Calculated properties

r2SCAN gives Pd4CuAl (space group Cmmm) an imaginary dielectric function ε2 (interband only) at 0.5 eV of 46, an imaginary dielectric function ε2 (interband only) at 0.75 eV of 30, an imaginary dielectric function ε2 (interband only) at 1 eV of 32, an imaginary dielectric function ε2 (interband only) at 1.25 eV of 27, an imaginary dielectric function ε2 (interband only) at 1.5 eV of 21 and an imaginary dielectric function ε2 (interband only) at 2 eV of 15.